Calculated properties

With DFT-r2SCAN, we obtain for tetragonal PdTa3 (P4/nmm, No. 129) a net magnetic moment μ of 0.0 Bohr magnetons per atom.

With DFT-r2SCAN, we obtain for CaTm2Ru2 (I4/mmm) (remark: 4f moments left out) a net magnetic moment μ of 0.0 Bohr magnetons per atom.

Calculations on rhombohedral C14Hf21NSb13Tl (R3, No. 146) with DFT-r2SCAN yield a net magnetic moment μ of 0.0 Bohr magnetons per atom.

Calculations on orthorhombic BaKO4V (Pnma, No. 62) with PBE0 yield a net magnetic moment μ of 0.0 Bohr magnetons per atom.

With r²SCAN+rVV10, we obtain for orthorhombic AgCsHfSSe2 (Pnma, No. 62) a net magnetic moment μ of 0.0 Bohr magnetons per atom.

Calculations on hexagonal B32FLi8Ti12 (P-6m2, No. 187) with DFT-r2SCAN yield a net magnetic moment μ of 0.0 Bohr magnetons per atom.

With DFT-HSE06, we obtain for monoclinic ordered BeSe0.375S0.625 (Cm, No. 8) a net magnetic moment μ of 0.0 Bohr magnetons per atom.

With DFT-r2SCAN, we obtain for hexagonal Ga5In7O18 (P-62m, No. 189) a net magnetic moment μ of 0.0 Bohr magnetons per atom.